At the hybrid DFT (HSE06) level, BaAs2O6 (C2/c) shows a computed bandgap of 5.00 eV. According to r2SCAN+rVV10, Li4CaMg8 (I4/mmm) has a computed bandgap of 0.00 eV. At the DFT (r2SCAN) level, SrAgP (P63/mmc) shows a computed bandgap of 0.59 eV. According to hybrid DFT (HSE06), CaZr(BO3)2 (R-3) has a computed bandgap of 6.31 eV. At the optB88-vdW level, VBr3 (R-3) shows a computed bandgap of 0.00 eV. At the r2SCAN+rVV10 level, LiBC4N4 (P-43m) shows a computed bandgap of 6.82 eV. At the r2SCAN+rVV10 level, Sb8Te9 (R-3m) shows a computed bandgap of 0.00 eV. At the an optimally tuned hybrid with spin-orbit coupling level, BiGaO3 (Pcca) shows a computed bandgap of 3.36 eV.